Simulation summary

## Rh adatom on free-standing 1H-MoSe2 monolayer with a MoSe_6 vacancy, one Mo removed with all six nearest Se
RPBE on r2SCAN+rVV10 geometries results
remark: the same calculation in r2SCAN+rVV10 missed its lab check; includes a lasting relaxation of the sheet; the empty opening is metastable
maximum binding energy over all sites, relative to the free atom (positive = bound): 6.05 eV
energy of the lowest-energy site referenced to the adatom on the pristine sheet: -3.94 eV

## one Na atom on free-standing monolayer 1H-WSe2 with two neighbouring empty Se columns
rev-vdW-DF2 on r2SCAN+rVV10 geometries results
remark: the same calculation in r2SCAN+rVV10 missed its lab check
maximum binding energy over all sites, relative to the free atom (positive = bound): 1.99 eV
ETS (through-sheet penetration, free atom = 0): -0.41 eV
energy of the lowest-energy site referenced to the adatom on the pristine sheet: -1.47 eV
energy at the through-sheet saddle point with respect to an adatom on the defect-free sheet: 0.11 eV